Computed values

Compound  Space group  Functional  σ<sub>abs</sub>/V for a small spherical nanoparticle in water at λ = 400–700 nm [μm²/μm³]  σ<sub>abs</sub>/V for a small spherical nanoparticle in water at λ = 700–1350 nm [μm²/μm³]
La<sub>2</sub>Pd  #62  DFT-r2SCAN  22  4.7